Computed values

With HSE, we obtain for monoclinic Cs$_{2}$HgSnS$_{4}$ [C2] a ΔH$_{f}$ of -0.8 eV/atom.
Calculations on tetragonal MgHg$_{2}$Be$_{2}$Te$_{5}$ [I$\bar{4}$m2] with HSE yield a ΔH$_{f}$ of -0.4 eV/atom.
With PBEsol+D3(BJ), we obtain for PbCd3S4 [Cc] (remark: doubtful: it includes the strain energy of another functional's geometry) a ΔH$_{f}$ of -0.6 eV/atom.
With RPA@PBEsol, we obtain for tetragonal Mn$_{2}$SnAl [P4/mmm] (remark: doubtful: it includes the strain energy of another functional's geometry) a ΔH$_{f}$ of 0.0 eV/atom.
With vdW-DF3-opt1, we obtain for tetragonal Sc$_{2}$AuIn [P4/mmm] a ΔH$_{f}$ of -0.7 eV/atom.
With RPA@r²SCAN, we obtain for hexagonal CaNbB$_{4}$ [P6/mmm] (remark: doubtful: it includes the strain energy of another functional's geometry) a ΔH$_{f}$ of -0.5 eV/atom.
Calculations on tetragonal ordered CdS$_{0.25}$Se$_{0.5}$Te$_{0.25}$ [P$\bar{4}$m2] with r²SCAN yield a ΔH$_{f}$ of -0.7 eV/atom.
With SevenNet-0 (machine-learned potential), we obtain for monoclinic TlSbF$_{4}$ [C2] (remark: doubtful: it relaxed to a cell whose proportions differ from the given one's by over 8%) a ΔH$_{f}$ of -2.2 eV/atom.
With r²SCAN, we obtain for monoclinic Al$_{2}$In$_{2}$NPAs$_{2}$ [C2] a ΔH$_{f}$ of -0.5 eV/atom.
Calculations on ZrRuCoGe [F-43m] with PET-OMat-S (machine-learned potential) yield a ΔH$_{f}$ of -0.4 eV/atom.
Calculations on orthorhombic V$_{3}$Co$_{4}$Si [Pmmm] with LDA (remark: doubtful: it includes the strain energy of another functional's geometry) yield a ΔH$_{f}$ of -0.2 eV/atom.
Calculations on orthorhombic ordered AgGaSe$_{1.5}$S$_{0.5}$ [Fmm2] with GGA-PBEsol yield a ΔH$_{f}$ of -0.3 eV/atom.